DFT results

compound & method & remark & result \\
\hline
ThNi$_{2}$ (10$\bar{1}$0)/SrTiO$_{3}$ (100) stack & r2SCAN+rVV10 & this method failed a lab check: work of separation & interface separation energy 3.24 J m⁻² \\
MgWO$_{4}$ (010)/CuInS$_{2}$ (101) stack & r2SCAN+rVV10 & - & interface separation energy 0.436 J m⁻²; shortest nearest-neighbor distance across the interface 2.05 Å; interface dipole potential step ΔV -0.392 eV \\
PtAl (111) on top of GaS (0001) & r2SCAN+rVV10 with HSE06 band edges & this method failed a lab check: a barrier's change between two metals on one substrate & n-SBH 0.423 eV; p-SBH 1.85 eV \\
amorphous SiO2/HfO2 with an oxide layer of 75% Ti and 25% Te & r²SCAN & a learned potential made the glass & threshold-voltage change (ΔV$_{TH}$) -0.373 V; added thickness 2.77 Å; E$_{form}$ per cation w.r.t. crystalline oxide 0.035 eV \\
CdF$_{2}$ (110)/CaTiO$_{3}$ (100) & r2SCAN+rVV10 with HSE06 band edges & - & valence band offset (CdF$_{2}$ relative to CaTiO$_{3}$) -2.43 eV; conduction band offset (CdF$_{2}$ relative to CaTiO$_{3}$) -1.13 eV \\
Au (111) on top of La$_{2}$SiO$_{5}$ (100) & r2SCAN+rVV10 with HSE06 band edges & this method failed a lab check: a barrier's change between two metals on one substrate & n-SBH 3.70 eV; p-SBH 2.54 eV \\
β-(Al$_{x}$Ga$_{1-x}$)$_{2}$O$_{3}$ (x = 0.625)/β-AlGaO$_{3}$ (substrate: β-Al$_{1.5}$Ga$_{0.5}$O$_{3}$($\bar{2}$01)) & a dielectric-dependent hybrid + spin-orbit coupling & - & conduction band offset (β-AlGaO$_{3}$ relative to β-Al$_{1.25}$Ga$_{0.75}$O$_{3}$) -0.219 eV; calculated band gap of β-Al$_{1.25}$Ga$_{0.75}$O$_{3}$ 6.75 eV; calculated band gap of β-AlGaO$_{3}$ 6.46 eV \\
In0.8125Ga0.1875As/In0.25Al0.75As0.875P0.125 on InP(110) & HSE06 + spin-orbit coupling & - & conduction band offset (In$_{0.25}$Al$_{0.75}$As$_{0.875}$P$_{0.125}$ relative to In$_{0.8125}$Ga$_{0.1875}$As) 0.814 eV; valence band offset (In$_{0.8125}$Ga$_{0.1875}$As relative to In$_{0.25}$Al$_{0.75}$As$_{0.875}$P$_{0.125}$) 0.453 eV; calculated band gap of In$_{0.8125}$Ga$_{0.1875}$As 0.460 eV; calculated band gap of In$_{0.25}$Al$_{0.75}$As$_{0.875}$P$_{0.125}$ 1.73 eV \\